DFT results

diamond cubic Si [Fd-3m], S on Si's site next to Zn on Si's site, charge +1, spin 1/2, about Cs symmetry, nucleus: Si with 4 Si at 2.36 to 2.37 Å, 3.83 Å from the atom with the most spin, mean of 2 alike by HSE06 (remark: probably depends on the cell's size; the isotropic part lacks core polarization) -> principal ²⁹Si hyperfine value (smallest in size) -3.70 MHz, principal ²⁹Si hyperfine value (middle in size) -4.27 MHz, principal ²⁹Si hyperfine value (largest in size) -17.6 MHz